Compound, Case, Functional, Remark, Result
SiO2(101) surface (α-cristobalite) bearing 4.9 OH/nm² as single silanols, "reaction O-Mo(NMe2)3* → O-MoH(NMe2)2* + MeN=CH2 (β-hydride elimination; following O-H* + Mo(NMe2)4 → O-Mo(NMe2)3* + HNMe2; the grafted Mo is bonded to one O of the surface), 1.63 nm² surface cell", transition-state theory on RPBE//r2SCAN+rVV10, not checked against measurements; the products lie above the transition state, lg(k/s⁻¹) at 100 °C 0.4; lg(k/s⁻¹) at 200 °C 2.9; lg(k/s⁻¹) at 300 °C 4.6; lg(k/s⁻¹) at 400 °C 5.8
otherwise clean Si(001)-(2×1) with rebonded SB step edges, "reaction H* + H* → H2(g) (recombinative desorption) at the two atoms of the upper terrace's last dimer (Ge-H and Ge-H), 4.73 nm² surface cell", transition-state theory on rev-vdW-DF2//r2SCAN+rVV10, "r2SCAN+rVV10 missed its lab check on barriers; the steps were kept buckled, though a level form with spins is lower in some methods", lg(k/s⁻¹) at 400 °C 2.4; lg(k/s⁻¹) at 600 °C 5.0; lg(k/s⁻¹) at 800 °C 6.7; lg(k/s⁻¹) at 1000 °C 7.9
"aminated monoclinic HfO2(001), with 3.8 bridging NH2 and 3.8 bridging OH per nm²", "reaction N-H* + Hf(NMe2)4 → N-Hf(NMe2)3* + HNMe2 (first ligand exchange), 1.06 nm² cell", transition-state theory on rev-vdW-DF2//r2SCAN+rVV10, r2SCAN+rVV10 missed its lab check on barriers, "lg(k/s⁻¹), adsorbed state → TS, at 100 °C 6.6; lg(k/s⁻¹), adsorbed state → TS, at 200 °C 7.9; lg(k/s⁻¹), adsorbed state → TS, at 300 °C 8.7; lg(k/s⁻¹), adsorbed state → TS, at 400 °C 9.3"
otherwise H-covered Si(001)-2×1 with its in-plane lattice constant strained by −1.5%, "reaction Cl* + H* → HCl(g) (recombinative desorption; both atoms leave one Si atom) with both atoms from the first of two neighbouring top atoms that aren't dimerised (SiH-Cl and SiH-H), 2.29 nm² surface cell", transition-state theory on RPBE//r2SCAN+rVV10, r2SCAN+rVV10 missed its lab check on barriers, lg(k/s⁻¹) at 400 °C -2.6; lg(k/s⁻¹) at 600 °C 1.2; lg(k/s⁻¹) at 800 °C 3.6; lg(k/s⁻¹) at 1000 °C 5.3
β-Si3N4(0001) with 6.0 F and 6.0 NH per nm², "etch step (*N)2(*NH)SiF + HF(g) + HF(g) → (*N)2SiF2···*NH2 + HF(g) (HF adding across the Si-N back bond (to *NH), with a second HF as the proton's relay), 1.50 nm² cell", transition-state theory on HSE06-D3(BJ)//r2SCAN+rVV10 with a ωB97M-V cluster correction, r2SCAN+rVV10 missed its lab check on barriers; a lower path may exist, log₁₀[k(25 °C)/s⁻¹] for reaction from the adsorbed complex -8.6; log₁₀[k(250 °C)/s⁻¹] for reaction from the adsorbed complex -0.6; log₁₀[k(600 °C)/s⁻¹] for reaction from the adsorbed complex 3.5
Cl/Ge(001)-(2×1), "reaction C (second layer) + Ge (top layer) → C (top layer) + Ge (second layer) (direct exchange between the top two layers; the two bonded atoms swap places directly, with no adatom or vacancy to help), 2.56 nm² surface cell", transition-state theory on RPBE//r2SCAN+rVV10, not checked against measurements, lg(k/s⁻¹) at 300 °C -9.1; lg(k/s⁻¹) at 400 °C -5.8; lg(k/s⁻¹) at 500 °C -3.3
amorphous Al2O3 with a surface F coverage of 7.2 nm⁻², "etch step HF(g) → F (on 1 Al) + H (on 1 O) (HF splitting its H-F bond, starting over Al and O), 1.11 nm² surface cell", transition-state theory on rev-vdW-DF2//r2SCAN+rVV10, "not checked against measurements; one patch of a glass that a learned potential made; the surface is metastable, as it has a lower form", log₁₀[k(25 °C)/s⁻¹] for reaction from the adsorbed complex 6.4; log₁₀[k(250 °C)/s⁻¹] for reaction from the adsorbed complex 9.3; log₁₀[k(600 °C)/s⁻¹] for reaction from the adsorbed complex 10.8
bixbyite-structure In2O3(111) surface hydroxylated with 3.4 bridge-bonded OH per nm², "reaction OH* + aniline → NHPh* + H2O (surface group's replacement), 1.78 nm² surface cell", transition-state theory on HSE06-D3(BJ)//r2SCAN+rVV10, not checked against measurements; a higher saddle may lie on the way; the product isn't quite the equation's; the products lie above the transition state, "lg(k/s⁻¹), adsorbed state → TS, at 100 °C 3.7; lg(k/s⁻¹), adsorbed state → TS, at 200 °C 5.6; lg(k/s⁻¹), adsorbed state → TS, at 300 °C 6.9; lg(k/s⁻¹), adsorbed state → TS, at 400 °C 7.8"
Cu(111) with a terrace Cl coverage of 1.1 nm⁻², "etch step *CuCl + *Cl → CuCl2(g) (the Cu is an adatom, and takes Cl from the terrace), 0.88 nm² surface cell", transition-state theory on RPBE//r2SCAN+rVV10, not checked against measurements; a higher saddle may lie on the way; the products lie above the transition state; the saddle may be that of another motion, log10[k(25 °C)/s⁻¹] for crossing the barrier 9.3; log10[k(250 °C)/s⁻¹] for crossing the barrier 10.7; log10[k(600 °C)/s⁻¹] for crossing the barrier 11.5
Mo(110) with a terrace Cl coverage of 0.9 nm⁻², "etch step *Mo + *Cl → MoCl(g) (the Mo is an adatom, and takes Cl from the terrace), 1.12 nm² surface cell", transition-state theory on r2SCAN+rVV10, not checked against measurements; a higher saddle may lie on the way; the products lie above the transition state, log10[k(25 °C)/s⁻¹] for crossing the barrier 2.5; log10[k(250 °C)/s⁻¹] for crossing the barrier 7.0; log10[k(600 °C)/s⁻¹] for crossing the barrier 9.3
Ta(110) with a terrace F coverage of 0.8 nm⁻², "etch step *TaOF2 + *F → TaOF3(g) (the Ta is an adatom, and takes F from the terrace), 1.23 nm² surface cell", transition-state theory on rev-vdW-DF2//r2SCAN+rVV10, not checked against measurements; a higher saddle may lie on the way; its electronic state is in doubt; the products lie above the transition state, log10[k(25 °C)/s⁻¹] for crossing the barrier 2.1; log10[k(250 °C)/s⁻¹] for crossing the barrier 6.5; log10[k(600 °C)/s⁻¹] for crossing the barrier 8.9
"germanium (100)-(2×1) surface, dimer dangling bonds each saturated by one H", "reaction Ge-H* + HfCl4 → Ge-HfCl3* + HCl (ligand exchange on a hydrogen-ended surface), 1.28 nm² surface cell", transition-state theory on HSE06-D3(BJ)//r2SCAN+rVV10, not checked against measurements; the products lie above the transition state, "lg(k/s⁻¹), adsorbed state → TS, at 300 °C 0.5; lg(k/s⁻¹), adsorbed state → TS, at 400 °C 2.4"